Calculated properties

compound; system; method; remark; core-level Hf 4f7/2 binding-energy shift (relative to Hf bonded to 4 O in gaseous Hf(OtBu)4) [eV]
hydroxylated monoclinic HfO2 (-111) facet with 2.3 terminal OH and 2.3 μ-OH groups per nm²; "Hf atom (in C8H19HfO3; bonded to 3 O, and to 2 O of the surface) of the adsorbed product of the step O-Hf(OtBu)3* + H2O → O-Hf(OH)(OtBu)2* + tBuOH (earlier: Hf(OtBu)4 binds at O-H and loses OtBu as tBuOH), 0.76 nm⁻² coverage"; HSE06 ΔSCF on r²SCAN+rVV10 geometries; "not checked against measurements; the product may have lower forms; less sure for a transition metal in a compound"; 0.29